| Crystal | Symmetry | System | Theory | Relative contribution of acoustic phonons to the hole resistivity [%] | Hole DOS effective mass from the HSE06 band structure [m_e] |
|---|---|---|---|---|---|
| LiH | No. 194 | carriers: holes | PBEsol, with HSE06's band energies | 25 | 1.14 |
| Zn$_{2}$CaAsP | No. 156 | carriers: holes | PBEsol, with HSE06's band energies | 5 | 0.31 |